{"compound": "rhombohedral KLuS2(10-14)/cubic BaF2(111) heterojunction", "method": "r2SCAN+rVV10 with HSE06 band edges", "valence band offset ΔEv (positive if lower in BaF2) [eV]": 4.48, "conduction band offset ΔEc (positive if lower in BaF2) [eV]": -1.08}
{"compound": "B-type Sc2O3", "space_group": "C2/m", "method": "DD-RSH-CAM", "calculated excess of the smallest direct bandgap over the fundamental bandgap at the DD-RSH-CAM level [eV]": 0.29}
{"compound": "film of Ir3Ti on a-SiO2", "method": "r2SCAN meta-GGA", "remark": "a learned potential made the glass", "effective work function of the metal on the dielectric [eV]": 4.45, "work function Φ of the detached electrode [eV]": 4.35, "unrelaxed Wad [J m-2]": 1.14}
{"compound": "I-4 ZnGa2Se4(001) on C2/c Rb2PaF7(11-1)", "method": "r2SCAN+rVV10 with HSE06 band edges", "valence band offset ΔEv (positive if lower in Rb2PaF7) [eV]": 4.85, "conduction band offset ΔEc (positive if lower in Rb2PaF7) [eV]": 1.36}
{"compound": "tetragonal YSi2(101)/tetragonal BiOF(001) junction", "method": "r2SCAN+rVV10", "remark": "this method failed a lab check: work of separation", "work of separation W_sep [J m-2]": 1.76}
{"compound": "Rh(001) on MgTiO3(0001) (ilmenite structure)", "method": "r2SCAN+rVV10", "interfacial separation [Å]": 1.84}
{"compound": "Ca3LaAu2", "space_group": "P21/m", "method": "r2SCAN meta-GGA", "formation energy per atom [eV atom⁻¹]": -0.62}
{"compound": "hexagonal LaSeF(10-14)/hexagonal YSF(10-10) heterojunction, lattice match 2", "method": "r2SCAN+rVV10 with HSE06 band edges", "valence band offset ΔEv (positive if lower in YSF) [eV]": 0.612, "conduction band offset ΔEc (positive if lower in YSF) [eV]": -0.474}